Computed values

We ran PBE+D3(BJ) on an isolated sheet of 6H-CdI2 (P-3m1) (1 ML) and found that its heat of formation is -0.81 eV per atom. When InGaAlBSb4 (Cm) is calculated with PBEsol (remark: doubtful: it includes the strain energy of another functional's geometry), the heat of formation is 0.18 eV per atom.